Calculated properties

NiBe$_3$P$_2$ in Pn-3m was studied in r²SCAN, where its net magnetization equals 0.00 μB/atom. ZrTiVO$_6$ in Pmn2$_1$ was studied in r2SCAN+U (remark: the magnetic order is undecided), where its net magnetization equals 0.11 μB/atom. BaNiAlSi$_2$ in P4$_2$/mmc was studied in r²SCAN, where its net magnetization equals 0.00 μB/atom. RuSbTe$_4$ in C2/m was studied in r2SCAN+rVV10, where its net magnetization equals 0.00 μB/atom. KNbSe2 in P63/mmc was studied in r2SCAN+rVV10, where its net magnetization equals 0.00 μB/atom. Within r²SCAN, tetragonal Ir2CrTi in No. 139 is found to have a net magnetization of 0.00 μB/atom. Within r2SCAN+U, La$_2$CuAlO$_6$ in R32 is found to have a net magnetization of 0.00 μB/atom. Ba$_3$Mo$_2$As$_4$ in F-43m was studied in r²SCAN, where its net magnetization equals 0.00 μB/atom. Within r²SCAN, HfNbMnFe$_3$ in R3m is found to have a net magnetization of 1.26 μB/atom. Within r²SCAN, ScZrN in R3m (remark: the magnetic order is undecided) is found to have a net magnetization of 0.00 μB/atom. Within r²SCAN, ZrB3 in P-31m is found to have a net magnetization of 0.00 μB/atom. Zr$_2$MoO$_7$ in P4/mbm was studied in r2SCAN+rVV10, where its net magnetization equals 0.00 μB/atom. Within r²SCAN, Mg$_3$B$_2$N$_4$ in P2$_1$/c is found to have a net magnetization of 0.00 μB/atom. Ca$_3$AgCoFe$_3$O$_{12}$ in R3 was studied in r²SCAN, where its net magnetization equals 0.67 μB/atom. CaPb$_2$Cd$_5$O$_8$ in I4/mmm was studied in r²SCAN, where its net magnetization equals 0.00 μB/atom. Co$_2$Rh in Pnma was studied in PBEsol, where its net magnetization equals 1.35 μB/atom.